Computed values

(110) CoPd<sub>2</sub>Te<sub>2</sub> surface [Ibam, no. 72], terminated by Pd over Te
functional: r2SCAN
direction-averaged surface stress (tensile positive): -0.2 N/m

W<sub>7</sub>MoSe<sub>16</sub> [P-6m2, no. 187], iron incorporated on the tungsten sublattice, 3k site at (0.83, 0.17, 0.5), growth conditions most favorable to the defect
functional: r2SCAN+rVV10 with HSE06 band edges
energy of defect formation with the Fermi level at the gap centre: 1.67 eV